HSE06 with spin-orbit coupling where it matters, over all directions predicts that GaGeO3 in P-31m has an average electron effective mass of 0.30 m_e.

r²SCAN+rVV10 predicts that monoclinic Ni<sub>3</sub>Sn<sub>4</sub>(001) on cubic AlSb(100) (remark: this method failed a lab check: work of separation) has a work of separation per unit area of 1.36 J/m².

r²SCAN+rVV10 with HSE06 band edges gives GaSe monolayer on a TiN(110) electrode (remark: the sheet didn't stay whole; this method failed a lab check: a barrier's change between two contacts, against spectra) an n-type barrier height of 0.893 eV and a p-type barrier height of 2.10 eV.

r²SCAN+rVV10 gives P2/c ZnWO4(110) on Fm-3m Cs2SnCl6(110) a work of separation per unit area of 0.332 J/m², a shortest distance across the interface of 2.42 angstrom and an interface dipole of 0.891 eV.

r²SCAN predicts that Cr in the Cu matrix (T = 600 K) has a Gibbs free energy of grain boundary segregation of -0.309 eV, an E<sub>seg</sub> at the most stable site of -0.399 eV and a solute misfit volume of 3.88 Å3.

r²SCAN+rVV10 with HSE06 band edges gives a tetragonal Ta<sub>3</sub>B<sub>2</sub>(100) contact to trigonal Te(10-10) (remark: this method failed a lab check: a barrier's change between two metals on one substrate) an n-type barrier height of 0.459 eV and a p-type barrier height of -0.0472 eV.

r²SCAN+rVV10 gives hexagonal Ru(10-10) on monoclinic La<sub>2</sub>Si<sub>2</sub>O<sub>7</sub>(001) (remark: this method failed a lab check: work of separation) a work of separation per unit area of 1.47 J/m².

r²SCAN+rVV10 with HSE06 band edges gives R-3m MgCN2(01-12) on I4/mmm Ba4As2O(001) a valence band discontinuity ΔE<sub>v</sub> (positive if higher in the film) of -1.88 eV and a conduction band discontinuity ΔE<sub>c</sub> (positive if higher in the film) of 2.01 eV.

r²SCAN+rVV10 gives a bilayer with BiOCl on top of MoSeTe an interfacial binding energy (E<sub>b</sub>) of 13.7 meV/Å^2, a d<sub>interlayer</sub> of 3.59 angstrom and an interface dipole of -0.0362 eV.

r²SCAN+rVV10 gives tetragonal KN<sub>3</sub>(112) on hexagonal MoSe<sub>2</sub>(0001) a work of separation per unit area of 0.271 J/m², a shortest distance across the interface of 3.12 angstrom and an interface dipole of -0.206 eV.

r²SCAN+rVV10 gives cubic HfRu(111) on hexagonal TlInS<sub>2</sub>(0001) a shortest distance across the interface of 2.53 angstrom and an interface dipole of 1.05 eV.

r²SCAN+rVV10 with HSE06 band edges gives a bilayer with MoSTe on top of Bi<sub>2</sub>Te<sub>3</sub> (remark: unreliable, as it has next to no gap; this method failed a lab check: barrier for holes) a valence band discontinuity ΔE<sub>v</sub> (positive if higher in the bottom layer) of -0.781 eV.

r²SCAN+rVV10 with HSE06 band edges gives SiO<sub>2</sub>(100) [I-42d] on a cubic AlAs(110) substrate a valence band discontinuity ΔE<sub>v</sub> (positive if higher in the film) of -3.98 eV and a conduction band discontinuity ΔE<sub>c</sub> (positive if higher in the film) of 1.86 eV.

r²SCAN+rVV10 with HSE06 band edges predicts that a γ′-Cu<sub>3</sub>Al(100) contact to tetragonal AgAuF<sub>4</sub>(101) (remark: this method failed a lab check: a barrier's change between two metals on one substrate) has an n-type barrier height of 1.34 eV and a p-type barrier height of 0.963 eV.

r²SCAN predicts that orthorhombic perovskite yttrium scandate has a D<sub>calc</sub> of 4.93 g/cm3, an energy above the convex hull of competing phases of 15 meV atom⁻¹ and a cohesive energy of the solid of 7.19 eV atom⁻¹. Measurements on it find a density of 4.931 g/cm³ (perovskite, from unit-cell volume).

r²SCAN+rVV10 with HSE06 band edges predicts that cubic BaTe(100) on a X<sub>1</sub>-La<sub>2</sub>SiO<sub>5</sub>(10-1) substrate has a valence band discontinuity ΔE<sub>v</sub> (positive if higher in the film) of 2.66 eV and a conduction band discontinuity ΔE<sub>c</sub> (positive if higher in the film) of -1.54 eV.